First-principles data

reaction Mo((CH3)3CN)2(N(CH3)2)2* → Mo((CH3)3CN)(N(CH3)2)2* + (CH3)3CN* on Mo(110) precovered with 9.1 H per nm², A = 1.75 nm² by harmonic transition-state theory on optB88-vdW//rev-vdW-DF2 (remark: the same calculation in rev-vdW-DF2 missed its lab check on clean surfaces' barriers; may be too fast, as any rise to the separated fragments isn't counted) => log10 of the forward rate constant in s⁻¹ (200 °C) 7.4, log10 of the forward rate constant in s⁻¹ (300 °C) 8.5, log10 of the forward rate constant in s⁻¹ (400 °C) 9.3, log10 of the reaction probability per collision from the gas (300 °C, if the layer doesn't block it) 0.0
surface reaction Ir(CH₂CHCH₂)(CO)₂(a) → Ir(CH₂CHCH₂)(CO)(a) + CO(a) over Si-terminated IrSi(011) (axes b < a < c) by harmonic transition-state theory on rev-vdW-DF2 (remark: this method missed its lab check on barriers; the barrier may be too low, as DFT didn't follow the whole path) => log10 of the forward rate constant in s⁻¹ (200 °C) 6.3, log10 of the forward rate constant in s⁻¹ (300 °C) 7.4, log10 of the forward rate constant in s⁻¹ (400 °C) 8.1, log10 of the backward rate constant in s⁻¹ (300 °C, per site at unit coverages) 5.0
the reaction Rh(cod)(Cp)* + H* → Rh(cod)* + CpH* on Rh(111) precovered with 5.1 H per nm², 1.57 nm² cell, cod: 1,5-cyclooctadiene by harmonic transition-state theory on r2SCAN+rVV10//rev-vdW-DF2 (remark: the same calculation in rev-vdW-DF2 missed its lab check on clean surfaces' barriers; the path may rise further; a lower path may have been missed; only an estimate, as no saddle converged; the slab's lower magnetic state isn't used; may be too fast, as any rise to the separated fragments isn't counted) => log10 of the forward rate constant in s⁻¹ (200 °C, per site at unit coverages) 4.0, log10 of the forward rate constant in s⁻¹ (300 °C, per site at unit coverages) 5.6, log10 of the forward rate constant in s⁻¹ (400 °C, per site at unit coverages) 6.7
reaction Zr(CH3NCH2)(N(CH3)2)2(Cp)* → Zr(N(CH3)2)2(Cp)* + CH3NCH2* on Si-terminated ZrSi2(021) (axes c < a < b) by harmonic transition-state theory on optB88-vdW//rev-vdW-DF2 (remark: the same calculation in rev-vdW-DF2 missed its lab check on barriers) => log10 of the forward rate constant in s⁻¹ (200 °C) 1.5, log10 of the forward rate constant in s⁻¹ (300 °C) 3.5, log10 of the forward rate constant in s⁻¹ (400 °C) 5.0, log10 of the backward rate constant in s⁻¹ (300 °C, per site at unit coverages) -2.2
CH₃C(CH₃)OH(ads) → CH₃C(CH₃)O(ads) + H(ads) on the W(110) surface by harmonic transition-state theory on rev-vdW-DF2 (remark: this method missed its lab check on barriers) => log10 of the forward rate constant in s⁻¹ (200 °C) 8.7, log10 of the forward rate constant in s⁻¹ (300 °C) 9.5, log10 of the forward rate constant in s⁻¹ (400 °C) 10.0, log10 of the backward rate constant in s⁻¹ (300 °C, per site at unit coverages) -3.4
the reaction SiBr2N(CH3)2* → SiBrN(CH3)2* + Br* on Si-terminated tetragonal WSi2(112) by harmonic transition-state theory on RPBE//rev-vdW-DF2 => log10 of the forward rate constant in s⁻¹ (200 °C) 11.7, log10 of the forward rate constant in s⁻¹ (300 °C) 11.9, log10 of the forward rate constant in s⁻¹ (400 °C) 12.0, log10 of the backward rate constant in s⁻¹ (300 °C, per site at unit coverages) 7.8
elementary step AlBrI₃* + * → AlI₃* + Br* on Al₃Ti(110) with Al termination by harmonic transition-state theory on r2SCAN+rVV10//rev-vdW-DF2 (remark: the same calculation in rev-vdW-DF2 missed its lab check on barriers) => log10 of the forward rate constant in s⁻¹ (200 °C) 2.5, log10 of the forward rate constant in s⁻¹ (300 °C) 4.3, log10 of the forward rate constant in s⁻¹ (400 °C) 5.5, log10 of the backward rate constant in s⁻¹ (300 °C, per site at unit coverages) -4.5
the reaction CCCCC* → CCC* + C2* on Al/Rh-terminated RhAl(110) by harmonic transition-state theory on RPBE//rev-vdW-DF2 => log10 of the forward rate constant in s⁻¹ (200 °C) -7.4, log10 of the forward rate constant in s⁻¹ (300 °C) -4.0, log10 of the forward rate constant in s⁻¹ (400 °C) -1.6, log10 of the backward rate constant in s⁻¹ (300 °C, per site at unit coverages) 2.0